First-principles data

r2SCAN on r2SCAN+rVV10 geometries predicts that a surface O atom (bonded to Si, and to Hf of the adsorbate; 0.4 Å below the adsorbate-free surface's top heavy atom) beside the adsorbed product of the step O-H* + Hf(OiPr)4 → O-Hf(OiPr)3* + iPrOH on SiO2(101) (α-cristobalite, single SiOH: 4.9 nm⁻²) (θ = 0.61 nm⁻²) (remark: the product may have lower forms) has a ground-state partial charge on O from Bader analysis of -1.46 e and a q_Bader(O) with the core hole (hole charge included) of -0.83 e.